Simulation summary

Formula  Symmetry  Case  Method  Remark  Result  experimental value
PtTiS4  P2/m  -  rev-vdW-DF2  doubtful  me* 0.46 m_0  -
PdCo3  Pmmn  -  GGA-PBEsol  -  magnetization M 1.38 μB/atom  -
Sb  Im-3m  at 1 GPa  GW (G₀W₀@PBE)  -  calculated band-gap energy 0.00 eV  Sb (amorphous) at ambient pressure: band gap 0.1 eV
Rb2AgCuTe2  P-6m2  -  SevenNet-0 (machine-learned potential)  -  B0 22 GPa  -
Bi2MgO4  C2/m  P = 6 GPa  LDA  -  hole effective mass mh* harmonically averaged over directions 0.795 m_0  -
C28H10F8Se4  P21/c  in the unit cell of C28H10F8S4  rVV10  -  calculated minimum direct band gap 1.446 eV  -
AuAgK2Rb2P2  Pm  under biaxial strain of -1.5% in the (010) plane  r²SCAN  -  atomic volume 29.2 A^3/atom  -
Be2F3I  Cm  -  r²SCAN+D3(BJ)  -  atomic volume 18.7 A^3/atom  -
Ge4P5N3  R3  on the lattice of Sn4P5N3  GGA-PBEsol  -  near-Fermi-level density of states (DOS, window half-width ≈ 0.4 eV) 0.327 states/eV per atom  -
Rh5Co  P-3m1  +1% biaxial strain in the (0001) plane, other dimensions held  HSE06  -  magnetization M 0.58 μB/atom  -
K2S3  Cmc21  +2.4% [100] uniaxial strain  HSE12  -  calculated minimum direct band gap 2.803 eV  -
Al6Ga2Mn  P-62m  -  r²SCAN+rVV10  -  calculated band-gap energy 0.00 eV  -